First-principles data

* W (space group Im-3m), Bi substituting for W, 1 in 32: revTPSS mean density of states in a window of roughly ±0.4 eV centred on EF 0.489 states/eV per atom
* Co4PdPt3 (space group P4/mmm, No. 123), gallium on the cobalt site (next to 4 Co, 4 Pd and 4 Pt), 25% Ga-doped: HSEsol mean density of states in a window of roughly ±0.4 eV centred on EF 0.279 states/eV per atom, electron spin polarization in an energy window around EF -29.20 %, total spin moment ms of the cell 7.825 Bohr magnetons, maximum local spin moment 2.445 Bohr magnetons
* HfRh6Si4 (space group P-6m2), neutral Si vacancy (9-fold site), 33-atom cell: optB86b-vdW mean density of states in a window of roughly ±0.4 eV centred on EF 0.469 states/eV per atom
* Hf2Se8VZr (space group P2/m, No. 10), titanium on the hafnium site (site 1 of 2), 1/4 substitution: DFT-PBEsol mean density of states in a window of roughly ±0.4 eV centred on EF 0.301 states/eV per atom, electron spin polarization in an energy window around EF 53.11 %, total spin moment ms of the cell 2.235 Bohr magnetons, maximum local spin moment 1.597 Bohr magnetons
* Sc4SnC2Se (space group P-6m2), neutral Sc vacancy (site 2 of 2), 32-atom cell: DFT-r2SCAN mean density of states in a window of roughly ±0.4 eV centred on EF 0.261 states/eV per atom
* AgCaSr (space group I4mm, No. 107): DFT-r2SCAN mean density of states in a window of roughly ±0.4 eV centred on EF 0.839 states/eV per atom
* Au3Bi2Mg8 (space group Cmmm, No. 65), neutral magnesium monovacancy (11-fold site), 26 atoms per supercell: DFT-r2SCAN mean density of states in a window of roughly ±0.4 eV centred on EF 0.301 states/eV per atom
* C4Ta2Ti3 (space group C2/m, No. 12): DFT (LDA) mean density of states in a window of roughly ±0.4 eV centred on EF 0.339 states/eV per atom
* Heusler Cu2InTi (space group Fm-3m, No. 225), neutral copper on the indium site, 32 atoms per supercell: MS1 mean density of states in a window of roughly ±0.4 eV centred on EF 0.423 states/eV per atom
* MgZr2Sn (space group I4/mmm): DFT-HSE06 mean density of states in a window of roughly ±0.4 eV centred on EF 0.501 states/eV per atom
* AsS2Sn6Te3 (space group C2/m, No. 12), bismuth on the tin site (site 1 of 2), 1/18 substitution: DFT-r2SCAN mean density of states in a window of roughly ±0.4 eV centred on EF 0.240 states/eV per atom
* Au2InY2 (space group P4/mbm, No. 127): DFT-HSE06 mean density of states in a window of roughly ±0.4 eV centred on EF 0.488 states/eV per atom
* ScZrS (space group P4/nmm), neutral Sc-on-Zr antisite, 24-atom cell: DFT-r2SCAN mean density of states in a window of roughly ±0.4 eV centred on EF 0.696 states/eV per atom
* InMnTi2 (space group P4/mmm, No. 123), thallium on the indium site, 1/8 substitution: DFT-PBEsol mean density of states in a window of roughly ±0.4 eV centred on EF 0.616 states/eV per atom
* CoP2Ru (space group P21/m, No. 11), neutral phosphorus on the cobalt site, 32 atoms per supercell: SOGGA mean density of states in a window of roughly ±0.4 eV centred on EF 0.447 states/eV per atom
* HfN6NbZr4 (space group P3m1, No. 156), sulfur on the nitrogen site (site 5 of 6), 1/18 substitution: DFT-PBEsol mean density of states in a window of roughly ±0.4 eV centred on EF 0.351 states/eV per atom
* Al5InN3P3 (space group P3m1, No. 156): DFT-r2SCAN mean density of states in a window of roughly ±0.4 eV centred on EF 0.069 states/eV per atom
* Ag2Al4Ni (space group I4mm, No. 107), neutral aluminum monovacancy (next to 4 Ni), 35 atoms per supercell: DFT-HSE06 mean density of states in a window of roughly ±0.4 eV centred on EF 0.318 states/eV per atom
* CaCoGa4 (space group Pmma), neutral Co vacancy, 24-atom cell: DFT-HSE06 mean density of states in a window of roughly ±0.4 eV centred on EF 0.223 states/eV per atom
* AuPd4Pt3 (space group C2/m, No. 12): r²SCAN+SOC mean density of states in a window of roughly ±0.4 eV centred on EF 1.324 states/eV per atom
* Al4Au3GeLa2 (space group P-4m2, No. 115), neutral native lanthanum interstitial, 30 atoms per supercell: r²SCAN+D3(BJ)+SOC mean density of states in a window of roughly ±0.4 eV centred on EF 0.324 states/eV per atom
* hexagonal Sb2Te: r²SCAN+D4 mean density of states in a window of roughly ±0.4 eV centred on EF 0.150 states/eV per atom
* HfZn3Zr2 (space group P4/mmm, No. 123), neutral interstitial oxygen, 24 atoms per supercell: DFT-HSE06 mean density of states in a window of roughly ±0.4 eV centred on EF 0.294 states/eV per atom
* BaSr3Cu2 (space group C2/m), Zn substituting for Cu (site 2 of 2), 1 in 12: HISS mean density of states in a window of roughly ±0.4 eV centred on EF 0.735 states/eV per atom
* Fe2ZnAl (space group P4/mmm), Ga substituting for Al, 1 in 8: DFT-PBEsol mean density of states in a window of roughly ±0.4 eV centred on EF 0.742 states/eV per atom, electron spin polarization in an energy window around EF -56.70 %, total spin moment ms of the cell 32.21 Bohr magnetons, maximum local spin moment 2.111 Bohr magnetons
* Cu8In3Sn (space group Cm, No. 8), neutral indium monovacancy (next to 12 Cu, 1 In and 3 Sn), 36 atoms per supercell: DFT-PBEsol mean density of states in a window of roughly ±0.4 eV centred on EF 0.300 states/eV per atom
* CNb2Sn (space group Cmcm, No. 63): r²SCAN+D3(BJ)+SOC mean density of states in a window of roughly ±0.4 eV centred on EF 0.459 states/eV per atom
* CaO4Pu (space group R-3m, No. 166), neutral oxygen monovacancy (10-fold site), 24 atoms per supercell: DFT-r2SCAN (remark: doubtful) mean density of states in a window of roughly ±0.4 eV centred on EF 0.285 states/eV per atom, electron spin polarization in an energy window around EF 100 %
* Cu3La2Pt (space group Fmmm, No. 69), gold on the platinum site, 1/6 substitution: DFT-r2SCAN mean density of states in a window of roughly ±0.4 eV centred on EF 0.612 states/eV per atom
* Ag6Al5 (space group Cm, No. 8): DFT-PBEsol mean density of states in a window of roughly ±0.4 eV centred on EF 0.319 states/eV per atom
* Pd5Al3 (space group Pbam): r²SCAN-L mean density of states in a window of roughly ±0.4 eV centred on EF 0.329 states/eV per atom
* MgTa3B8 (space group P6/mmm), Ca substituting for Mg, 1 in 4: DFT-r2SCAN mean density of states in a window of roughly ±0.4 eV centred on EF 0.224 states/eV per atom